DFT results

formula; space group; method; net magnetic moment [μB/atom]
KHg2AlO4; P2/c; DFT (r2SCAN); 0.00